According to r²SCAN, tetragonal PtRh2Sc (P4/mmm, #123) has a lattice parameter a of 3.943 Å, a unit-cell edge length c of 3.880 Å, a ρ of 12.27 g/cm^3 and an average nearest-neighbour interatomic distance of 2.766 Å.

According to evGW@r²SCAN, tetragonal copper aluminum selenide (CuAlSe2) (P42/m, #84) has a theoretical Eg^dir of 4.592 eV. As measured, CuAlSe2 (chalcopyrite, I-42d) has a band gap of 2.67 eV.

According to PET-OMat-S (machine-learned potential), monoclinic Br4HfI2Rb2 (C2/m, #12) has a formation energy of -1.65 eV/atom.

At the r²SCAN level, tetragonal Au3CuTa4Zr4 (I4mm, #107) (remark: without LO-TO splitting) shows a highest optical phonon frequency at Γ of 201 cm^-1.

At the WC level, hexagonal Al3IrMg2 (P63/mmc, #194) shows a DOS near EF (about ±0.4 eV) of 0.397 states/eV per atom.

According to HSE, trigonal As2EuMg2 (P-3m1, #164) (-0.5% biaxial strain in the (0001) plane) has a net spin moment of 1.40 μB per atom.

According to BLYP+SOC, hexagonal MgSe3Zn2 (P63mc, #186) has a me* of 0.12 m0.

At the optB88-vdW level, trigonal Se6SnTaZr (P3m1, #156) shows a formation energy of -0.81 eV/atom.

According to PET-OMat-S (machine-learned potential), orthorhombic AuIrPtTi (Pmmm, #47) (on the lattice of TiIrPtNi) (remark: without LO-TO splitting) has a highest optical phonon frequency at Γ of 263 cm^-1.

At the HISS+SOC level, monoclinic GaK2O4Y (P2/m, #10) (on the lattice of K2GaInO4) shows a theoretical Eg^dir of 5.734 eV.

At the GGA-PBEsol level, tetragonal NiRhSi2 (P4mm, #99) shows a DOS near EF (about ±0.2 eV) of 0.343 states/eV per atom, a mean magnitude of the group velocity on the Fermi surface of 5.031 10⁵ m/s, an intraband plasma frequency ωp (isotropic average) of 4.653 eV, an in-plane Drude plasma frequency of 4.389 eV, a c-axis unscreened plasma energy of 5.141 eV and a direction-averaged ρλ of 13.30 10⁻¹⁶ Ω m².

According to r²SCAN, Cu4Zr2Se3S3 (Cm) (-4.5% biaxial strain in the (001) plane, other dimensions held) has a lowest optical phonon frequency at Γ (imaginary shown as negative) of 35.05 cm^-1.

According to r²SCAN, hexagonal MoN2Zn (P63/mmc, #194) (+0.5% biaxial strain in the (0001) plane) has a relative change in the (0001) interplanar spacing of -0.250 %.

According to HSE, monoclinic CaCdO3Zn (P21/m, #11) has a theoretical band gap of 2.84 eV.

According to HSE, RbCdIrIBr3Cl2 (P1) has a highest zone-center phonon frequency of the computed cell of 314.1 cm^-1 and a RbCdIrBr4Cl2–RbCdIrI4Cl2 mixing energy (C2 endmembers as reference) of -2.327 meV/atom.

According to PBEsol+SOC, cubic CoIrSc2 (Fm-3m, #225) has a net spin moment of 0.06 μB per atom.

At the GGA-PBEsol level, orthorhombic AgGaSeTe (I212121, #24) shows a mean atomic volume of 27.0 Å3/atom.

According to vdW-DF3-opt1, tetragonal CV6Zn2 (I4/mmm, #139) has a mean atomic volume of 12.4 Å3/atom.

At the PET-OMAD-S (machine-learned potential) level, cubic CuMgPt6 (Fm-3m, #225) shows a longitudinal sound speed in the polycrystalline material of 4.176 km s⁻¹, a transverse acoustic velocity vT in polycrystalline form of 2.095 km s⁻¹ and a Debye characteristic temperature from elastic data of 286.6 K.

At the GGA-PBEsol level, orthorhombic GeV5 (Cmmm, #65) shows a Debye characteristic temperature from elastic data of 447.9 K.

According to GGA-PBEsol, Co3Si (Pm-3m) (+0.75% biaxial strain in the (111) plane) has a DOS near EF (about ±0.2 eV) of 1.395 states/eV per atom, a mean magnitude of the group velocity on the Fermi surface of 1.898 10⁵ m/s, a spin polarisation of the electronic states near the Fermi level of -35.33 %, a largest single-site spin moment (m_max) of 0.395 μ_B, a strain energy per atom of 2.026 meV/atom and a half-trace of the in-plane stress tensor (compression negative) of 4.055 GPa.

At the rSCAN level, rhombohedral Al2B6Mg (R-3m, #166) (remark: doubtful: it includes the strain energy of another functional's geometry) shows an AlB2–MgB2 mixing energy (P6/mmm endmembers as reference) of -42.58 meV/atom.

According to HISS, orthorhombic AgZn3 (Cmmm, #65) has a DOS near EF (about ±0.2 eV) of 0.190 states/eV per atom and a mean magnitude of the group velocity on the Fermi surface of 13.19 10⁵ m/s.

According to GGA-PBEsol, tetragonal BaCl4Cs2 (I4/mmm, #139) (remark: doubtful) has a reciprocal of the direction-averaged inverse hole effective mass of 2.784 m0.